K$_2$TlCuBr$_4$ (Cmcm, #63) was studied in r2SCAN+rVV10, where its energy above hull equals 52 meV/atom, its cohesive energy equals 3.05 eV/atom, its density equals 4.36 g/cm³ and its formation energy with spin-orbit coupling equals -1.243 eV/atom.

CaY$_2$In (P4/mmm, #123) was studied in DFT (r2SCAN), where its reflectance (450 nm) equals 43 %, its reflectance (550 nm) equals 46 %, its reflectance (633 nm) equals 58 % and its reflectance (650 nm) equals 60 %.

LaZn5Ga7 (Imm2) was studied in DFT (r2SCAN), where its nearest neighbours (Ga–Ga) equals 2.62 Å, its nearest neighbours (Zn–Zn) equals 2.64 Å, its nearest neighbours (Zn–Ga) equals 2.66 Å and its nearest neighbours (La–Ga) equals 3.17 Å.

Within r2SCAN+U+rVV10, Cu2GeF8 (C2/m) is found to have a nearest neighbours (Ge–F) of 1.80 Å and a nearest neighbours (Cu–F) of 1.85 Å.

Hf4Ni2S (C2/m) was studied in DFT (r2SCAN), where its nearest neighbours (Ni–Ni) equals 2.45 Å and its nearest neighbours (Hf–S) equals 2.49 Å.

La2Pt2Au3 (C2/m) was studied in DFT (r2SCAN), where its interband ε2 (3 eV) equals 14 and its interband ε2 (5 eV) equals 8.4.

Within r2SCAN+U, Ce$_2$SiO$_4$Se (Pbcm, #57) is found to have a hole mass (along b) of 8.2 m_e.

The 99Ru Mössbauer spectrum of V6FeRu (Cmmm) was studied in DFT (r2SCAN), where its isomer shift against Ru metal (Ru) equals 0.30 mm/s, its quadrupole coupling (Ru) equals 0.58 mm/s, its field gradient Vzz (Ru) equals 7.46 ×10²¹ V/m² and its field gradient's asymmetry (Ru) equals 0.04.

Ag(O$_2$)$_2$F (C2/m, #12) was studied in r2SCAN+rVV10 shifted to the HSE06 gap, where its refractive index at 589 nm (at 33° from a) equals 1.95, its refractive index at 589 nm (along b) equals 2.02 and its refractive index at 589 nm (at 48° from c) equals 2.33.

Within r2SCAN+rVV10, C$_4$H$_{10}$O$_6$Zn (zinc acetate dihydrate) (C2/c, #15) is found to have a distance to the next valence band of 0.00 eV.

Mg$_6$Rh$_2$Ag (P4$_2$/mnm, #136) was studied in DFT (r2SCAN), where its volume equals 17.3 Å³/atom.

Cs$_2$RbEuF$_6$ (P2$_1$/c, #14) was studied in DFT (r2SCAN), where its quadrupole coupling size (Rb) equals 3.17 MHz and its highest NQR line (Rb) equals 1.78 MHz.